orthorhombic CaSr (space group Pmma)
functional: r2SCAN
total magnetic moment per atom: 0.01 μB/atom

monoclinic NpTl4Se4 (space group C2/m)
functional: r2SCAN+rVV10
total magnetic moment per atom: 0.33 μB/atom

hexagonal Al2PdRhTi2 (space group P-6m2)
functional: r2SCAN
total magnetic moment per atom: 0.00 μB/atom

monoclinic TiZr3N (space group C2/m)
functional: r2SCAN
total magnetic moment per atom: 0.00 μB/atom

triclinic Ir3RhFe (space group P-1)
functional: r2SCAN
total magnetic moment per atom: 0.00 μB/atom

tetragonal AlV2Ti (space group P4/mmm)
functional: r2SCAN
total magnetic moment per atom: 0.00 μB/atom

hexagonal AlMnLa3S7 (space group P6_3)
functional: r2SCAN
total magnetic moment per atom: 0.00 μB/atom

monoclinic V5IrTe12 (space group Cm)
functional: r2SCAN+rVV10
total magnetic moment per atom: 0.35 μB/atom